Computed values

| compound | symmetry | system | functional | result |
|---|---|---|---|---|
| Al3NiY3Ge2(10-10) surface | P-62m | 11.9 Å film | PET-OMat-S (machine-learned potential) | surface formation energy 1.04 J/m2 |
| Pd3Sr2 | Cmce | - | MACE-MPA-0 (machine-learned potential) | lowest optical phonon frequency at Γ (imaginary shown as negative) 48.00 cm^-1 |
| ZnFrI3(110) surface | Cmc21 | 14.5 Å film | HSE06 | surface formation energy 0.06 J/m2 |
| CuNpPO | P4/nmm | - | PBEsol | formation energy -1.50 eV atom⁻¹ |